Simulation summary

[r²SCAN] GeSi2N4 in Cc: calculated direct gap Eg^dir = 4.37 eV
[r2SCAN+rVV10] FeScGeSe₅ in P-1: E_f = -0.80 eV per atom
[r²SCAN] AuAlSi2 in C2/m: volume per atom = 18.7 Å³ per atom
[r²SCAN] Gd₂Cr₃S₁₂ in P-1: volume per atom = 20.9 Å³ per atom